When BaCaLi2P2 (space group P-3m1) is calculated with r²SCAN, the hole mass (harmonic mean over directions) is 0.276 m_e.

We ran LMBJ on Na2LiNb3O6 (sodium lithium niobium oxide) (space group Cm, #8) and found that its hole mass (harmonic mean over directions) is 0.962 m_e.

We ran PBEsol on Fr2CsI3Cl6 (space group C2/m, #12) (remark: doubtful) and found that its hole mass (harmonic mean over directions) is 1.361 m_e.

We ran HSE06 on In2GaAlSb3P (space group Cm) and found that its hole mass (harmonic mean over directions) is 0.120 m_e.